Computed values

a freestanding (001)-oriented HfO2 thin film 6 cation layers thick, cut from the ferroelectric orthorhombic Pca2_1 phase (polar axis [001], (1×2) surface cell of 52 Å² with 3 × (OH⁻ adsorbed on the P+ surface, H⁺ on the P− surface)) was studied in r2SCAN+rVV10 (remark: not checked against measurements; includes the effect of the field from its faces' net charge), where its excess normal force per unit width per face along the 5.01 Å cell edge (positive in tension) equals 1.53 N/m, its excess stress per surface transverse to the 5.01 Å cell edge (positive values tensile) equals 0.89 N/m and its unsigned excess shear stress τ per film face along the cell's 5.01 Å side equals 1.59 N/m.